DFT results

Zn$_{3}$Hg$_{3}$Se$_{2}$Te$_{4}$ (space group P3m1, trigonal) by PET-MAD-S 1.6 (machine-learned potential) → lowest zone-center optical phonon frequency (negative if imaginary) 17.41 cm^-1
rutile hafnium dioxide (space group P4$_{2}$/mnm, tetragonal) by PBEsol → lowest zone-center optical phonon frequency (negative if imaginary) 92.14 cm^-1
CsInOS (space group Pmm2, orthorhombic) by MACE-MPA-0 (machine-learned potential) → lowest zone-center optical phonon frequency (negative if imaginary) 22.24 cm^-1
TiTa2N3 (space group I4/mmm) by PET-MAD-S 1.6 (machine-learned potential) → lowest zone-center optical phonon frequency (negative if imaginary) 78.04 cm^-1